Computed values

compound  symmetry  case  method  remark  conduction band minimum below the vacuum level [eV]
Ge6Se5Te  Cm  (010) face, d_slab = 17.8 Å  PBE0@PBE  -  3.8
AsGaIn4Sb4  Imm2  (010) face, d_slab = 9.0 Å  PBEsol  -  4.1
Tl2Se3  C2/c  (010) surface, 12.6 Å film  GAM  -  3.6
Cs2F6TlV  -  (110) thin film, approximately 13 Å thick, with H on the outermost F sites  r2SCAN  doubtful: the cell isn't fully relaxed  3.1
STe4Zn5  Imm2  (100) face, d_slab = 8.4 Å  LDA  -  3.6
ullmannite-type IrSbSe  P213  (001) surface, 9.3 Å film  vdW-DF-cx  -  4.8
MoN2Zn  P63mc  (11-20) face, d_slab = 4.3 Å  SG4  -  4.5
GaLiO6Si2 clinopyroxene  C2/c  (001) face, d_slab = 5.0 Å  r2SCAN  -  4.0
Mo5S7SeTe2  Cm  atomically thin sheet, 1 monolayer  rVV10  doubtful  4.2
Cd3SSeTe  P63mc  (10-10) face, d_slab = 3.8 Å  HSE06  -  3.4
HgF2  Fm-3m  (110) surface, 3.9 Å film  HSE06  -  5.5
dicalcium stannate (Ca2SnO4)  Pbam  (100) face, d_slab = 14.3 Å  r2SCAN+rVV10  -  3.7